Computed values

HSE06 at r²SCAN's lattice run on monoclinic gallia, Na-on-Ga substitution (NaGa), q = -2, 6-coordinate Ga site, point group Cs finished: bond length Na-O (the shortest at the defect, 80-site cell, one k-point) = 2.114 Å